Computed values

alpha-AlF3 (01-12), 6-fold coordinated site, reaction Al* + 3 F* + Hacnac(g) → Al vacancy + AlF2(acnac)(g) + HF(g) (acnac = 4-iminopent-2-en-2-olate) at a top Al atom (originally bonded to 6 F), 1.92 nm² slab cell by rev-vdW-DF2//r2SCAN+rVV10 (remark: r2SCAN+rVV10 missed its lab check on which materials etch) → overall reaction energy per atom removed 3.87 eV
β-ZrF4(100) with one added ZrF4 unit, reaction Zr* + 4 F* + HCOOH(g) → ZrF3(HCOO)(g) + HF(g) at the added Zr atom (originally bonded to 6 F), 1.54 nm² cell by ωB97M-V//r2SCAN+rVV10 (remark: r2SCAN+rVV10 missed its lab check on which materials etch) → overall reaction energy per atom removed 2.25 eV